Simulation summary

Zn2Be3Se5 (C2) by r²SCANh => calculated least direct gap 4.04 eV, density 4.78 g/cm³, energy above competing phases 15 meV/atom
monoclinic Nd(OH)₃·H₂O (P2₁/m, no. 11) by r²SCAN+rVV10 (remark: 4f levels left out) => calculated least direct gap 5.30 eV